* PtPdSi2 in P21/m: rVV10 (remark: doubtful: it includes the strain energy of another functional's geometry) formation energy from the elements -0.47 eV atom⁻¹
* TiNiSi2 in P4/mmm: SevenNet-l3i5 (machine-learned potential) formation energy from the elements -0.51 eV atom⁻¹
* PtNiTe2 in R3m, (0001) biaxial strain, ε∥ = +1.6%, ε⊥ = 0: GGA-PBEsol mean nearest-neighbour (NN) spacing 2.549 Å, shortest Pt–neighbor distance in the first coordination shell 2.597 Å, maximum distance from Pt to its first-shell neighbors 2.617 Å
* BaSnN2C2S2Cl2 in Pm, -1.6% biaxial strain in the (001) plane: GGA-PBEsol (remark: doubtful) harmonic average of the effective mass of holes over crystal directions 0.894 m0
* Ba3SrNb2O9 in P63/mmc, external pressure of 4 GPa: revPBE electron effective mass m* 1.41 m0
* AlB2Sb3 in P3m1: r²SCAN average DOS within approximately ±0.4 eV of the Fermi level 0.326 states/eV per atom
* ScCuMn2S4 in P4/mmm: GGA-PBEsol magnetic moment per atom 0.32 μB per atom
* Mn3FeNi4 in P4/mmm, ε_biax = +2% in the (001) plane: PET-OMat-S (machine-learned potential) V/N 12.1 Å^3/atom
* SnGeSi4O12 in C2: HSE06@PBE theoretical E_gap 5.52 eV
* ScInGaN3 in C2/c: GGA-PBE formation energy from the elements -0.44 eV atom⁻¹
* Sn2CO2 in I-4m2: PBE+D3(BJ) density 6.419 g/cm³, mean nearest-neighbour (NN) spacing 2.049 Å, unit cell dimension a 3.508 Å, cell parameter along the c axis 11.83 Å, mean bond length between the Sn site and its 4 nearest neighbours 2.090 Å
* WSnSe4 in P3m1: rev-vdW-DF2 average DOS within approximately ±0.2 eV of the Fermi level 0.293 states/eV per atom
* CaS3 in Pmm2: PBE+D3(BJ) V/N 20.8 Å^3/atom
* ordered Hg0.8Zn0.2Se0.2Te0.8 in I-4: GGA-PBEsol formation energy from the elements -0.19 eV atom⁻¹
* CdPdO2 in P4/mmm: GGA-PBEsol (remark: without LO-TO splitting) top zone-centre optical mode 605 cm-1
* Rb3TiF7 in P4/mbm: GGA-PBE theoretical E_gap 3.11 eV